First-principles data

At the mBEEF level, Bi_Ca in CaY2HfAs4 (calcium yttrium hafnium arsenide) [P2/m, No. 10] (1 in 4) (remark: doubtful: it includes the strain energy of another functional's geometry) shows a substitution energy of 3.10 eV.
According to r²SCAN+D3(BJ)-ATM+SOC, Zr substituting for Hf in Hf4SiP [P4/mcc] (1 in 16) (remark: doubtful: it includes the strain energy of another functional's geometry) has a substitution energy of -0.09 eV.
According to r²SCAN, P_Se in Hg4SSe2Te [Pmm2, No. 25] (1 in 8) has a substitution energy of 1.18 eV.
According to PET-OMat-S (machine-learned potential), Cd substituting for Mg in MgLa2N2 [I4/mmm] (1 in 5) has a substitution energy of 0.29 eV.
According to HSE06, Zn_Al (next to 1 As and 3 P) in Al3Ga3P5As [P2, No. 3] (1 in 6) (remark: doubtful: it includes the strain energy of another functional's geometry) has a substitution energy of 1.82 eV.
At the TM level, Ca substituting for Sr in SrMg2Bi2 [P-1] (1 in 5) (remark: doubtful: it includes the strain energy of another functional's geometry) shows a substitution energy of 0.44 eV.
According to PBEsol, Pb_Ti in LiNbO3-type zinc metatitanate [R3c, No. 161] (1 in 8) has a substitution energy of 7.14 eV.
At the r²SCAN+D4 level, Br_I (site 2 of 2) in Rb2InBiI6 (rubidium indium bismuth iodide) [R3, No. 146] (1 in 24) shows a substitution energy of -0.40 eV.